Calculated properties

With r2SCAN, we obtain for ZrTa3N6 in P21/m an elastic shear modulus of 151 GPa and a Young modulus of 386 GPa.
Calculations on thallium metaphosphate in P4̄2₁c with r2SCAN yield a volume of 16 Å3/atom.
Calculations on alpha-boric oxide with the study of doping limits (r²SCAN, against HSE06's band edges) yield an n-type doping limit below the conduction band minimum of 1.58 eV and a p-type doping limit relative to the valence band maximum of 1.02 eV.
With r²SCANh, we obtain for Zr3Mo8SiO32 in P1 (no spin) a volume of 13 Å3/atom.
With r2SCAN, we obtain for Ta₁₆GaSc₁₅O₆₄ in C2 a ρ_calc of 6.97 g/cm³, a formation energy with respect to competing phases of 2 meV per atom and an atomization energy per atom of 7.31 eV per atom.
Calculations on the (100) face of LTT NiLa₂O₄ with r²SCAN+U yield a γ_surf of 1.1 J/m^2.
Calculations on the (010) face of IrNiO₄ in Cmmm with RPBE yield an E_ads(Cl) from RPBE of 0.92 eV.
With r²SCAN+rVV10, we obtain for the (101̄1) face of Mg₂SrCl₆ in P3̄1m a γ_surf of 0.4 J/m^2.
With r2SCAN, we obtain for InPd₃Mg₂La₃ in Amm2 a magnetization M of 0.0 μB per atom.
Calculations on Mn5Co6Ge in Immm with r2SCAN yield an elastic shear modulus of 121 GPa and a Young modulus of 305 GPa.
Calculations on caesium zirconate in Cmcm with HSE06 yield a theoretical bandgap of 5.4 eV.
With r2SCAN, we obtain for Ga₂₄InNb₇ in P4/mmm a magnetization M of 0.0 μB per atom.
With r2SCAN, we obtain for GaNi₂Fe₂ in R3̄m a formation energy from the elements of -0.2 eV per atom.
Calculations on the (010) face of Ga₂Zr in Cmmm with r2SCAN yield a r2SCAN energy change on adsorption of H₂O without dissociation of -0.79 eV.
Calculations on the (100) face of Cd₃Mg₂TeS₄ in I4̄m2 with r²SCAN+rVV10 yield an electron affinity at the semilocal level of 4.14 eV and an IE (semilocal DFT) of 5.48 eV.
With r2SCAN, we obtain for Ir₃Fe₁₃ in Pm3̄m a formation energy from the elements of -0.1 eV per atom.